crystal & symmetry & system & method & remark & result & experimental value \\
\hline
AgNiO2 & C2/m & (100) surface, 10.4 Å film & HSE06 & - & largest on-site spin moment 0.895 μB & - \\
SrTa₄O₁₁ & P6₃22 & Ag_Ta (site 1 of 2), substituted fraction x = 1/8 & r2SCAN & - & energy of substitution 13.82 eV & - \\
TiMo₃S₂Se₆ & P3m1 & Ta_Mo (site 2 of 3), substituted fraction x = 1/12 & GFN1-xTB (tight binding) & doubtful: it relaxed to a cell whose proportions differ from the given one's by over 8% & density of states N(E) averaged over approximately EF ± 0.4 eV 0.432 states/eV per atom & - \\
WIrRh₂ & Amm2 & Ir_W× (site 2 of 2), periodic cell with 32 atoms & vdW-DF-C09 & - & density of states N(E) averaged over approximately EF ± 0.4 eV 0.825 states/eV per atom & - \\
YBr₃ & - & 2D sheet & HSEsol & - & calculated largest Eg near the Fermi energy 5.339 eV; calculated ε(lowest unoccupied) − ε(highest occupied) 5.339 eV & - \\
Ni₅GeSi & P4/mmm & V_Ge×, periodic cell with 28 atoms & LDA & - & density of states N(E) averaged over approximately EF ± 0.4 eV 1.109 states/eV per atom & - \\
ScAlTiO₅ & Cmc2₁ & F_O (site 4 of 5), substituted fraction x = 1/30 & SevenNet-0 (machine-learned potential) & - & energy of substitution -0.53 eV & - \\
RuPtP (110) surface & F-43m & 3.9 Å thick film & LDA & - & density of states N(E) averaged over approximately EF ± 0.2 eV 1.351 states/eV per atom & - \\
Co₂Ni₂InSb & P-6m2 & V_In×, periodic cell with 36 atoms & TM & not the ground state; doubtful & total magnetization of the cell 16.9 μB & - \\
ordered AlAs₀.₂Sb₀.₈ (100) surface & Imm2 & 4.3 Å thick film & HSE06 & - & surface energy γ 0.53 J m-2 & - \\
CuGe₄ & P3₁21 & - & r2SCAN & - & unit-cell edge length a 6.143 Å; c-axis lattice parameter 8.258 Å; density 6.536 g cm⁻³; mean nearest-neighbour (NN) spacing 2.512 Å; avg. distance from Ge to its 8 NNs 2.798 Å & - \\
SrMgAu₂Ga₂ (10-10) surface & P-3m1 & 7.7 Å thick film & LDA & doubtful: it includes the strain energy of another functional's geometry & surface energy γ 1.22 J m-2 & - \\
LiBa₃Ru₂O₉ & P-3m1 & Liᵢ×, periodic cell with 30 atoms & r²SCAN+rVV10 & - & density of states N(E) averaged over approximately EF ± 0.4 eV 0.567 states/eV per atom & - \\
Y₂Au₂Pb & P4₂/mnm & Sb_Pb, substituted fraction x = 1/8 & MACE-MPA-0 (machine-learned potential) & - & energy of substitution -0.31 eV & - \\
ZnTiO₃ (010) surface & P-1 & 9.7 Å thick film & HSE06 & - & valence band maximum below the vacuum level 8.28 eV & - \\
Ge4Si & C2/m & (100) surface, 17.2 Å film, hydrogen-capped & HSE06@PBE & - & valence band maximum below the vacuum level 4.73 eV & - \\
ordered TaWS₃.₅Te₀.₅ & P3m1 & vanadium atom occupying a tungsten lattice site (next to 3 S and 3 Te), substituted fraction x = 1/8 & r²SCAN+D3(BJ) & - & unit-cell edge length a 3.293 Å; c-axis lattice parameter 24.96 Å; average distance from the impurity site to the 6 nearest atoms 2.509 Å; ΔV/V (per-atom volumes) 0.006 % & - \\
Ti4C2PSe & P-6m2 & (11-20) surface, 8.0 Å film & r²SCAN+SOC & doubtful: it includes the strain energy of another functional's geometry & surface energy γ 2.12 J m-2 & - \\
fluorite-type PtAl2 & Fm-3m & W substituting for Pt, 1 in 8 & PBEsol & - & energy of substitution 4.97 eV & - \\
ordered Cs₀.₂₅Rb₀.₇₅CO & Amm2 & - & HSE06 & - & avg. distance from Rb to its 9 NNs 3.092 Å & - \\
Hf4ZrC2N3 & C2/m & (100) surface, 18.6 Å film & PBEsol & - & density of states N(E) averaged over approximately EF ± 0.2 eV 0.254 states/eV per atom & - \\
Zr4Ag & I4/mmm & - & PBEsol & - & unit-cell edge length a 3.156 Å; c-axis lattice parameter 21.16 Å; density 7.453 g cm⁻³; mean nearest-neighbour (NN) spacing 3.045 Å; min. internuclear distance 2.989 Å & - \\
Cd3Hg2Te5 & Cm & - & HSE12 & - & calculated largest Eg near the Fermi energy 1.055 eV; calculated ε(lowest unoccupied) − ε(highest occupied) 1.055 eV & - \\
Hf₂MnCo₃ & R-3m & - & PBEsol & - & unit-cell edge length a 4.884 Å; c-axis lattice parameter 11.53 Å; density 12.31 g cm⁻³; mean nearest-neighbour (NN) spacing 2.514 Å; avg. distance from Co to its 6 NNs 2.423 Å & - \\
W₂TiMoSi₄ & Pmm2 & - & HSE06 & - & density of states N(E) averaged over approximately EF ± 0.4 eV 0.342 states/eV per atom & - \\
Sn5Ge5Si2 & Cm & neutral Si vacancy (site 2 of 2), 36-atom cell & PBEsol & doubtful: it relaxed to a cell whose proportions differ from the given one's by over 8% & density of states N(E) averaged over approximately EF ± 0.4 eV 0.220 states/eV per atom & - \\
beta′-MoO₃ & P2₁/c & Cd_Mo (4-fold site), substituted fraction x = 1/8 & DD-r²SCANH & doubtful & calculated largest Eg near the Fermi energy 1.298 eV & undoped MoO3 (Pnma): band gap 2.9 eV \\
Cd₄Zn₃Te₇ & R3m & Ag_Cd (site 1 of 4), substituted fraction x = 1/12 & r2SCAN & - & energy of substitution 1.40 eV & - \\
Ca₃Ir₂Ge₄ (010) surface & C2/m & 8.6 Å thick film & PBEsol & - & calculated VBM–CBM gap 0.00 eV & - \\
IrCo₅ (10-10) surface & P-62m & 3.8 Å thick film & PBEsol & - & surface energy γ 2.87 J m-2 & - \\
ordered Cd₀.₂Zn₀.₈S₀.₄Se₀.₆ (11-20) surface & R3m & 4.0 Å thick film & HSE06 & - & surface energy γ 0.28 J m-2 & - \\
KNa₂VSe₄ & - & (100) slab, around 11 Å in thickness, indices relative to the ordered structure's axes, outermost Se exchanged for S & LDA & - & valence band maximum below the vacuum level 5.46 eV & - \\